Computed values

Formula & Space group & Case & Method & Bader charge of Ge (ground state) [e] & Change in the Bader charge of Ge (from the perfect crystal) [e] \\
\hline
diamond-cubic Ge & Fd-3m & Ir on Ge's site, at the measured lattice, charge +1, atom: Ge with 1 Ir at 2.38 Å and 3 Ge at 2.48 Å, 2.4 Å from the defect & DFT (r2SCAN) & 0.19 & 0.19 \\